DFT results

crystal & case & functional & remark & result \\
\hline
a bilayer of GaSe-type Ga2SeTe (Se-Ga-Ga-Te from the bottom) with its upper layer shifted 5/12 of the cell's long diagonal from AbbA AbbA stacking & sites lettered from the bottom, anions in capitals, AbbA BccB is at 1/3 & r2SCAN+rVV10 & not checked against measurements & energy referenced to the AbbA BccB configuration 9.82 meV per unit cell; perpendicular distance between facing atomic planes of neighbouring layers 3.477 Å; potential step ΔV (upper minus lower vacuum) 670.1 mV \\
R-type GaS bilayer shifted halfway from AbbA BccB to AbbA CaaC stacking & under -4% biaxial strain, stacking listed bottom to top, anions in uppercase & rev-vdW-DF2 & not checked against measurements & energy referenced to the AbbA BccB configuration 10.76 meV per unit cell; perpendicular distance between facing atomic planes of neighbouring layers 3.263 Å \\
bilayer of GaSe-type In2SeTe (Se-In-In-Te from the bottom) in AbbA AbbA stacking & stacking listed bottom to top, anions in uppercase & optB86b-vdW & not checked against measurements; sensitive to the choice of valence shells & energy referenced to the AbbA BccB configuration 105.27 meV per unit cell; perpendicular distance between facing atomic planes of neighbouring layers 3.927 Å \\
bilayer of GaSe-type GaInS2 (S-In-Ga-S from the bottom) on GaSe midway between AbbA BccB and AbbA CaaC stacking & stacking listed bottom to top, anions in uppercase, layers strained to a common in-plane lattice constant & HSE06-D3(BJ) on r2SCAN+rVV10 geometries & not checked against measurements; sensitive to the layer spacing, which this method didn't relax & energy referenced to the AbbA BccB configuration 19.48 meV per unit cell \\
parallel bilayer of GaSe-type AlS on GaS midway between AbbA BccB and AbbA CaaC stacking & stacking listed bottom to top, anions in uppercase, layers strained to a common in-plane lattice constant & LDA & not checked against measurements & energy referenced to the AbbA BccB configuration 11.76 meV per unit cell; perpendicular distance between facing atomic planes of neighbouring layers 3.181 Å; potential step ΔV (upper minus lower vacuum) 30.9 mV \\